Simulation summary

- CdGa2SnAs4 in I-42m, (102) surface: BEEF-vdW, on RPBE's structures adsorption energy ΔE_ads of OOH calculated with the BEEF-vdW functional 3.35 eV, OH adsorption energy minus OOH adsorption energy using the BEEF-vdW functional -3.26 eV
- Sn2Ba in P-3m1, (01-11) slab: BEEF-vdW, on RPBE's structures adsorption energy ΔE_ads of OOH calculated with the BEEF-vdW functional 2.15 eV
- 1T-titanium(IV) selenide in P-3m1, (0001) slab: BEEF-vdW, on RPBE's structures adsorption energy ΔE_ads of OOH calculated with the BEEF-vdW functional 4.90 eV
- InPtLa in P-62m, (11-21) slab: BEEF-vdW, on RPBE's structures adsorption energy ΔE_ads of OOH calculated with the BEEF-vdW functional 1.93 eV